Calculated properties

Within r2SCAN+rVV10, a (001)-oriented ZnMoO₄ surface (P2/c) (4.9 Å film) is found to have an ionization energy of 8.14 eV.
The (110) surface of Ti2RuNiSb2 (I-42d) (6.3 Å film) was studied in TASK, where its ionization energy equals 3.81 eV.
A nanosheet of MnPt₂Se₆ (C2/m) (1 layer) was studied in r²SCAN, where its ionization energy equals 5.64 eV.
Within r2SCAN+rVV10, a (100)-oriented KGeNO surface (Pca2₁) (5.7 Å film) is found to have an ionization energy of 4.39 eV.
A nanosheet of PtS₂ (P6₃mc) (4 layers) was studied in sX-LDA (remark: doubtful), where its ionization energy equals 6.45 eV.
A sheet of Zr3Ti2S10 (C2/m) (1 layer) was studied in HSE06+D3(BJ), where its ionization energy equals 6.83 eV.
Within r²SCAN, a (100)-oriented Sr₂CuGe₂O₇ surface (P-42₁m) (8.3 Å film) is found to have an ionization energy of 4.44 eV.
Within SCAN+rVV10, a (100)-oriented surface of Rh₂O₃(II) (14.5 Å film) is found to have an ionization energy of 4.86 eV.
Within HSE12, a (100)-oriented Sn₄GeTe₅ surface (I4) (9.8 Å film) is found to have an ionization energy of 4.65 eV.
a (11-20)-oriented InAl₂PSb₂ surface (P3m1) (10.7 Å film) was studied in r2SCAN+SOC, where its ionization energy equals 4.95 eV.
The (110) surface of SnS2 (I-42d) (6.1 Å film) was studied in HSE06, where its ionization energy equals 7.17 eV. Measurements on SnS2 (P-3m1) find an ionisation energy of 6.44 eV (single crystal, 300 K, slight surface contamination, possible band bending, XPS).
Within HSE06, the (11-20) surface of BaMnP2S8 (P-3) (8.7 Å film) is found to have an ionization energy of 5.96 eV.
Within r2SCAN+SOC, the (11-20) surface of SrCuBi (R3m) (4.6 Å film) is found to have an ionization energy of 2.60 eV.
A sheet of HfZrVS6 (Cm) (1 layer) was studied in r2SCAN+D3(BJ), where its ionization energy equals 6.42 eV.
Within TPSS, the (100) surface of B2NP (P-4m2) (13.0 Å film) is found to have an ionization energy of 4.91 eV.
a (010)-oriented Cu₂CdSiSSe₃ surface (Cm) (8.0 Å film) was studied in N12-SX, where its ionization energy equals 6.04 eV.
a (100)-oriented Cd₂Zn₃S₄Se surface (I-4m2) (3.9 Å film) was studied in AM05, where its ionization energy equals 5.70 eV.
Within r²SCAN, a (001)-oriented MoInO₄ surface (P2₁/c) (3.6 Å film) is found to have an ionization energy of 5.31 eV.
Within vdW-DF, a nanosheet of Zr₃S₂Se₄ (C2/m) (1 layer) is found to have an ionization energy of 5.86 eV.
Within PBEsol, a (001)-oriented PbBiO₂F surface (P2₁/m) (14.4 Å film) is found to have an ionization energy of 4.59 eV.
Within HISS, a (100)-oriented Fr₄RbBr₅ surface (Immm) (10.2 Å film) is found to have an ionization energy of 6.47 eV.
a (101)-oriented CuAlSe₂ surface (P4₂/m) (16.7 Å film) was studied in r2SCAN+D3(BJ), where its ionization energy equals 5.86 eV.
A nanosheet of ScSb₃Se₄Te₂ was studied in PBEsol (remark: doubtful), where its ionization energy equals 5.59 eV.
Within HSE06, the (100) surface of Na2HgSnSe4 (I-4) (10.1 Å film) is found to have an ionization energy of 5.96 eV.